Simulation summary

HF adsorbed at a hydroxylated β-Ga2O3(010) surface with 5.8 singly coordinated and 5.8 bridging OH per nm², coverage 0.73 per nm², reacted: split into F (on Ga) and OH2 (with OH from the surface, unbound), 1 F-H bond opened by RPBE-D3//r2SCAN+rVV10 (remark: not checked against measurements; other products may be lower) => reactive adsorption energy relative to the gas-phase molecule (negative = exothermic) -0.99 eV
Ti(OMe)4 adsorbed on Si(100)-(2×1), with one OH and one H on each dimer, and every OH on the same side of the row, coverage 0.85 per nm², reacted: TiC4H13O5 (with OH from the surface, on Si) by RPBE-D3//r2SCAN+rVV10 (remark: not checked against measurements; counts from the monomer, though the vapour can be largely dimers; other products may be lower) => reactive adsorption energy relative to the gas-phase molecule (negative = exothermic) -0.81 eV
N2O on an unpassivated Si0.5Ge0.5(100) film surface, buckled dimers, primitive (2×2) reconstruction, coverage 0.82 per nm², reacted: split into N2 (unbound) and O (on Si), 1 N-O bond opened by ωB97M-V//r2SCAN+rVV10 (remark: the same calculation in r2SCAN+rVV10 missed its lab check; one random arrangement of the alloy; other products may be lower) => reactive adsorption energy relative to the gas-phase molecule (negative = exothermic) -5.17 eV
AlH3(NMe3) adsorbed on bare CoSi2(111), ending in a Si-Co-Si trilayer, coverage 0.91 per nm², reacted: split into AlC3H11N (on Co and Si) and H (on Co), 1 Al-H bond opened by r2SCAN+rVV10 (remark: not checked against measurements; other products may be lower) => reactive adsorption energy relative to the gas-phase molecule (negative = exothermic) -2.94 eV
AlMe2Cl adsorbed on α-cristobalite SiO2(101) with 4.9 OCH3 per nm², coverage 0.61 per nm², reacted: split into AlCH3Cl (on O) and C2H6 (with CH3 from the surface, unbound), 1 Al-C bond opened by RPBE-D3//r2SCAN+rVV10 (remark: not checked against measurements; counts from the monomer, though the vapour can be largely dimers; other products may be lower) => reactive adsorption energy relative to the gas-phase molecule (negative = exothermic) -2.98 eV
BuPO3H2 adsorbed on amorphous HfO2 with 6.7 OH per nm², coverage 0.42 per nm², reacted: split into C4H10PO3 (on Hf) and H (on O), 1 O-H bond opened by r2SCAN+rVV10 (remark: not checked against measurements; one small patch, and a learned potential made the glass; other products may be lower) => reactive adsorption energy relative to the gas-phase molecule (negative = exothermic) -2.66 eV
O3 on 4H-SiC(0001) terminated by one H atom per surface Si atom, coverage 1.02 per nm², reacted: split into OH (with H from the surface, on Si) and O2H (with H from the surface, on Si), 1 O-O bond opened by ωB97M-V//r2SCAN+rVV10 (remark: not checked against measurements; other products may be lower) => reactive adsorption energy relative to the gas-phase molecule (negative = exothermic) -8.16 eV
trisilylamine adsorbed on bare Ge(100), with buckled dimers (p(2×2)), coverage 0.78 per nm², reacted: split into Si3NH8 (on Ge) and H (on Ge), 1 Si-H bond opened by RPBE-D3//r2SCAN+rVV10 (remark: the same calculation in r2SCAN+rVV10 missed its lab check; other products may be lower) => reactive adsorption energy relative to the gas-phase molecule (negative = exothermic) -1.41 eV
Hf(MeCp)2Me(OMe) adsorbed on bare α-MoO3(010), coverage 0.77 per nm², reacted: split into HfC13H17O (on O) and CH3 (on O), 1 Hf-C bond opened by rev-vdW-DF2//r2SCAN+rVV10 (remark: not checked against measurements; electrons probably enter the slab's conduction band, so it's sensitive to the cell and method; other products may be lower) => reactive adsorption energy relative to the gas-phase molecule (negative = exothermic) -1.73 eV
SiBr4 adsorbed on bare α-Al2O3(0001), coverage 0.73 per nm², reacted: split into SiBr3 (on Al and O) and Br (on Al), 1 Br-Si bond opened by ωB97M-V//r2SCAN+rVV10 (remark: not checked against measurements; other products may be lower) => reactive adsorption energy relative to the gas-phase molecule (negative = exothermic) -3.64 eV
HexSH adsorbed on bare Mo(110), coverage 0.89 per nm², reacted: split into C6H13S (on Mo) and H (on Mo), 1 S-H bond opened by r2SCAN+rVV10 (remark: this method missed its lab check; other products may be lower) => reactive adsorption energy relative to the gas-phase molecule (negative = exothermic) -4.07 eV
SO2Cl2 adsorbed on bare Cu(111), coverage 1.14 per nm², reacted: split into SO2 (on Cu) and 2 × Cl (on Cu), 2 S-Cl bonds opened by rev-vdW-DF2 (remark: the same calculation in r2SCAN+rVV10 missed its lab check) => reactive adsorption energy relative to the gas-phase molecule (negative = exothermic) -3.90 eV
ZnEt2 adsorbed on hydroxylated bixbyite In2O3(111), with 3.4 bridging OH per nm², coverage 0.56 per nm², reacted: split into ZnC2H5 (on O) and C2H5 (on O), 1 Zn-C bond opened by r2SCAN+rVV10 (remark: not checked against measurements; electrons probably enter the slab's conduction band, so it's sensitive to the cell and method; other products may be lower) => reactive adsorption energy relative to the gas-phase molecule (negative = exothermic) -1.71 eV
MeOH adsorbed on bare β-Si3N4(0001), coverage 0.67 per nm², reacted: split into CH3O (on Si) and H (on N), 1 O-H bond opened by HSE06-D3//r2SCAN+rVV10 (remark: not checked against measurements; the surface is metastable, as it has a lower form) => reactive adsorption energy relative to the gas-phase molecule (negative = exothermic) -3.96 eV
hexafluorobutadiene adsorbed on bare Ti(0001), coverage 0.84 per nm², reacted: split into 5 × F (on Ti) and C4F (on Ti), 5 C-F bonds opened by rev-vdW-DF2 (remark: the same calculation in r2SCAN+rVV10 missed its lab check; the program warned about an electronic state; other products may be lower) => reactive adsorption energy relative to the gas-phase molecule (negative = exothermic) -19.48 eV
atomic O adsorbed on diamond(100)-(2×1), with one H on each dimer atom, coverage 0.99 per nm², reacted: OH (with H from the surface, on C) by RPBE-D3//r2SCAN+rVV10 (remark: not checked against measurements) => reactive adsorption energy relative to the gas-phase molecule (negative = exothermic) -4.38 eV, reactive adsorption energy (against half a free O2 molecule) -1.49 eV
TiCl4 adsorbed on bare Ti-terminated TiN(111), coverage 1.08 per nm², reacted: split into TiCl (on Ti) and 3 × Cl (on Ti), 3 Ti-Cl bonds opened by r2SCAN+rVV10 (remark: this method missed its lab check; the slab's magnetism is unchecked; the slab's magnetism is probably much exaggerated; other products may be lower) => reactive adsorption energy relative to the gas-phase molecule (negative = exothermic) -6.02 eV
Si2Cl6 on hydroxylated wz-ZnO(10-10) (3.0 terminal OH, 3.0 bridging OH, 3.0 H2O per nm²), coverage 0.75 per nm², reacted: split into Si2Cl5 (on O) and Cl (unbound), 1 Si-Cl bond opened by RPBE-D3//r2SCAN+rVV10 (remark: not checked against measurements; other products may be lower) => reactive adsorption energy relative to the gas-phase molecule (negative = exothermic) -1.70 eV
GaEt3 adsorbed on bare amorphous InGaZnO4, coverage 0.86 per nm², reacted: split into GaC4H10 (on O) and C2H5 (on Ga), 1 Ga-C bond opened by ωB97M-V//r2SCAN+rVV10 (remark: not checked against measurements; one small patch, and a learned potential made the glass; other products may be lower) => reactive adsorption energy relative to the gas-phase molecule (negative = exothermic) -2.90 eV
HCl adsorbed on Ir(111), with a quarter layer of O in fcc hollows (2×2), coverage 0.98 per nm², reacted: split into Cl (on Ir) and H (on Ir), 1 Cl-H bond opened by rev-vdW-DF2 (remark: not checked against measurements; other products may be lower) => reactive adsorption energy relative to the gas-phase molecule (negative = exothermic) -1.19 eV
XeF2 on the AlN(0001) surface with 3/4 ML NH2 and 1/4 ML NH3 on the top Al atoms, coverage 1.00 per nm², reacted: split into Xe (unbound), F (unbound) and F (on Al), 2 Xe-F bonds opened by ωB97M-V//r2SCAN+rVV10 (remark: not checked against measurements; the slab has an unscreened polarization field; other products may be lower) => reactive adsorption energy relative to the gas-phase molecule (negative = exothermic) -4.61 eV
SiH4(ads) on clean Rh(111), coverage 1.01 per nm², reacted: split into SiH (on Rh) and 3 × H (on Rh), 3 Si-H bonds opened by r2SCAN+rVV10 (remark: this method missed its lab check) => reactive adsorption energy relative to the gas-phase molecule (negative = exothermic) -3.90 eV
Si(nPr)Cl3 adsorbed on bare W(110), coverage 0.88 per nm², reacted: split into SiC3H7 (on W) and 3 × Cl (on W), 3 Si-Cl bonds opened by r2SCAN+rVV10 (remark: this method missed its lab check; other products may be lower) => reactive adsorption energy relative to the gas-phase molecule (negative = exothermic) -5.73 eV
aniline adsorbed on GaN(0001), with OH on three in four of the top Ga atoms and H2O on the rest, coverage 0.95 per nm², reacted: C6H8N (with H from the surface, unbound) by HSE06-D3//r2SCAN+rVV10 (remark: not checked against measurements; the slab has an unscreened polarization field; the surface is metastable, as it has a lower form; other products may be lower) => reactive adsorption energy relative to the gas-phase molecule (negative = exothermic) -0.97 eV